DFT results

* amorphous SiO2 dried to 1.4 free OH per nm², with strained Si atoms exposed, reaction PH3 → PH2* + H* (opening one of the surface's Si-O bonds), simulation cell cross-section 1.45 nm²: r2SCAN+rVV10 (remark: this method missed its lab check on barriers; one patch of a glass that a learned potential made; the slab has a lower form) activation energy from the adsorbed state 0.93 eV, TS energy relative to separated reactants 0.27 eV
* clean Si0.25Ge0.75(001)-2×1, band of the antisymmetric Si-H stretch of SiH3 bonded to Si (one mode per cell) at the reacting site after the step SiH4(g) → SiH3* + H* (at the two atoms of one dimer (bare Si and bare Si)), supercell cross-section 2.5 nm²: r2SCAN+rVV10 (remark: the product may have lower forms) harmonic vibrational frequency 2211 cm-1, fundamental frequency in the Morse oscillator model 2134 cm-1, harmonic wavenumber ν̃ of the deuterated analogue (D instead of H) 1598 cm-1